Computed values

formula, symmetry, theory, result
VInSn4, "P4/mcc, no. 124", r²SCAN, "electrons per atom (filled shells, Sn 5s) 1.5; band centre from the Fermi level (filled shells, Sn 5s) -6.95 eV; electrons per atom (filled shells, Sn 5p) 2.5; band centre from the Fermi level (filled shells, Sn 5p) -3.03 eV"
Mn4Cu2Ga3, "P-6m2, no. 187", r²SCAN, "electrons per atom (filled shells, Mn 3d) 5.6; band centre from the Fermi level (filled shells, Mn 3d) -2.94 eV; electrons per atom (filled shells, Cu 3d) 9.7; band centre from the Fermi level (filled shells, Cu 3d) -3.51 eV; electrons per atom (filled shells, Ga 4s) 1.3; band centre from the Fermi level (filled shells, Ga 4s) -7.12 eV"